Calculations on an In atom (bonded to 5 O and 1 H; to 5 O without the defect; 2.04 Å from the defect) at interstitial H (charge -1; as H on metal; nearest metals Zn at 1.7 Å, In at 2.0 Å, Zn at 2.4 Å, Zn at 3.1 Å and Ga at 3.3 Å) in amorphous InGaZnO_x (In/Ga/Zn molar ratio 1/1/4) with r²SCAN (remark: such values missed their lab check, which had only other elements; a learned potential made the glass; usually not the lowest form at this charge; the sign means little, as η is near 1) yield a C_Q (e²qQ/h) of ¹¹⁵In of 130 MHz and a η (EFG) of 0.97.
Calculations on an In atom (bonded to 6 O; 3.55 Å from the defect) at interstitial H (charge -1; as a hydroxyl; nearest metals In at 2.6 Å, In at 2.6 Å, In at 2.7 Å, Ga at 2.8 Å and In at 2.8 Å) in amorphous InGaZnO_x (In/Ga/Zn molar ratio 2/2/1) with HSE06 on r²SCAN geometries (remark: such values missed their lab check, which had only other elements; a learned potential made the glass; it may ionize in a larger cell; metals trap two of the electrons, and in HSE06 such forms are almost never as stable as charge +1; the sign means little, as η is near 1) yield a C_Q (e²qQ/h) of ¹¹⁵In of -166 MHz.
With r²SCAN, we obtain for an In atom (bonded to 5 O; 3.92 Å from the defect) at an O vacancy (charge 0; the missing O was bonded to 2 In, 1 Ga and 1 Zn; nearest metals Zn at 1.8 Å, Ga at 1.9 Å, In at 2.6 Å, In at 2.6 Å and Ga at 3.3 Å) in amorphous InGaZnO4 of low density (4.75 g/cm³) (remark: such values missed their lab check, which had only other elements; a learned potential made the glass; the sign means little, as η is near 1) a C_Q (e²qQ/h) of ¹¹⁵In of -233 MHz and a η (EFG) of 0.98.
With LAK on r²SCAN geometries, we obtain for an In atom (bonded to 6 O; to 5 O without the defect; 3.78 Å from the defect) at an O vacancy (charge +2; the missing O was bonded to 2 In and 1 Zn; nearest metals Zn at 2.0 Å, In at 2.4 Å, In at 2.6 Å, In at 3.1 Å and Zn at 3.1 Å) in amorphous InGaZnO_x (In/Ga/Zn molar ratio 4/2/3) (remark: such values missed their lab check, which had only other elements; a learned potential made the glass) a C_Q (e²qQ/h) of ¹¹⁵In of -185 MHz.
With r²SCAN with semicore states, we obtain for an In atom (bonded to 6 O at 2.18 to 2.26 Å) in amorphous In-Ga-Zn oxide (In:Ga:Zn = 3:1:2) (defect-free, quenched sample 2) (remark: such values missed their lab check, which had only other elements; a learned potential made the glass) a C_Q (e²qQ/h) of ¹¹⁵In of 116 MHz.
With HSE06 on r²SCAN geometries, we obtain for an In atom (bonded to 5 O; 2.59 Å from the defect) at interstitial H (charge +1; as a hydroxyl; nearest metals Zn at 2.1 Å, Zn at 2.4 Å, In at 2.6 Å, In at 2.7 Å and Zn at 2.7 Å) in a-In-Zn-O (cation ratio In:Zn = 1:3) (remark: such values missed their lab check, which had only other elements; a learned potential made the glass; includes a lasting rearrangement of the glass) a C_Q (e²qQ/h) of ¹¹⁵In of -190 MHz.
Calculations on an In atom (neighbours O at 2.06, 2.16, 2.27 and 2.36 Å; H at 1.83 and 2.04 Å; nearest metal Zn at 3.38 Å; 1.83 Å from the defect) at an O vacancy holding two H (charge 0; as two H on metals; the missing O was bonded to 4 In; nearest metals In at 2.1 Å, In at 2.1 Å, In at 2.3 Å, In at 2.5 Å and In at 3.5 Å) in a-In-Zn-O (cation ratio In:Zn = 1:1) with LAK on r²SCAN geometries (remark: such values missed their lab check, which had only other elements; a learned potential made the glass; includes a lasting rearrangement of the glass) yield a C_Q (e²qQ/h) of ¹¹⁵In of -293 MHz and a η (EFG) of 0.57.
Calculations on an In atom (bonded to 5 O; 2.97 Å from the defect) at interstitial H (charge +1; as a hydroxyl; nearest metals Zn at 2.5 Å, In at 2.7 Å, Zn at 2.7 Å, In at 2.8 Å and Zn at 2.8 Å) in amorphous In-Ga-Zn oxide (In:Ga:Zn = 3:1:1) with HSE06 on r²SCAN geometries (remark: such values missed their lab check, which had only other elements; a learned potential made the glass) yield a C_Q (e²qQ/h) of ¹¹⁵In of 263 MHz.
Calculations on an In atom (with a share of the trapped electrons; neighbours O at 2.10, 2.12, 2.18 and 2.30 Å; nearest metal In at 2.87 Å; 5.38 Å from the defect) at interstitial H (charge -1; as a hydroxyl; nearest metals In at 2.6 Å, In at 2.7 Å, In at 3.0 Å, In at 3.1 Å and In at 3.2 Å) in amorphous In2O3 with LAK on r²SCAN geometries (remark: such values missed their lab check, which had only other elements; a learned potential made the glass; it may ionize in a larger cell; metals trap two of the electrons, and in HSE06 such forms are almost never as stable as charge +1; includes a lasting rearrangement of the glass; the sign means little, as η is near 1) yield a C_Q (e²qQ/h) of ¹¹⁵In of -181 MHz and a η (EFG) of 0.90.
With HSE06 on r²SCAN geometries, we obtain for an In atom (bonded to 5 O; 2.60 Å from the defect) at interstitial H (charge +1; as a hydroxyl; nearest metals In at 2.6 Å, In at 2.6 Å, In at 2.7 Å, In at 3.2 Å and In at 3.5 Å) in amorphous InGaZnO_x (In/Ga/Zn molar ratio 4/1/1) (remark: such values missed their lab check, which had only other elements; a learned potential made the glass; the structure isn't a minimum in HSE06) a C_Q (e²qQ/h) of ¹¹⁵In of -266 MHz.
With r²SCAN, we obtain for an In atom (bonded to 5 O; 3.36 Å from the defect) at interstitial H (charge -1; as a hydroxyl; nearest metals Zn at 2.6 Å, In at 2.7 Å, In at 2.7 Å, Zn at 2.9 Å and In at 2.9 Å) in amorphous InGaZnO_x (In/Ga/Zn molar ratio 2/1/2) (remark: such values missed their lab check, which had only other elements; a learned potential made the glass; it may ionize in a larger cell; metals trap two of the electrons, and in HSE06 such forms are almost never as stable as charge +1) a C_Q (e²qQ/h) of ¹¹⁵In of 326 MHz and a η (EFG) of 0.68.
With r²SCAN, we obtain for an In atom (bonded to 6 O; 2.74 Å from the defect) at interstitial H (charge -1; as a hydroxyl; nearest metals In at 2.5 Å, In at 2.7 Å, In at 2.7 Å, In at 2.7 Å and In at 2.8 Å) in a-In-Ga-O (cation ratio In:Ga = 3:1) (remark: such values missed their lab check, which had only other elements; a learned potential made the glass; it may ionize in a larger cell; metals trap two of the electrons, and in HSE06 such forms are almost never as stable as charge +1) a C_Q (e²qQ/h) of ¹¹⁵In of -358 MHz and a η (EFG) of 0.15.